r²SCAN shifted to the HSE06 gap predicts that orthorhombic K2PbCu(NO2)6 in No. 69 has a calculated blueshift of the absorption onset from the bandgap of 0.16 eV, a direct absorption onset at α = 10 μm⁻¹ of 3.42 eV, a direct contribution to the absorption coefficient at 589 nm of 0.00 per μm and an ideal solar cell efficiency for a 0.5 μm thick absorber with direct absorption only of 12.3 %.
r²SCAN shifted to the HSE06 gap predicts that rhombohedral K6AmO6 in No. 148 has a calculated blueshift of the absorption onset from the bandgap of 0.06 eV, a direct absorption onset at α = 10 μm⁻¹ of 3.08 eV, a direct contribution to the absorption coefficient at 589 nm of 0.00 per μm and an ideal solar cell efficiency for a 0.5 μm thick absorber with direct absorption only of 6.6 %.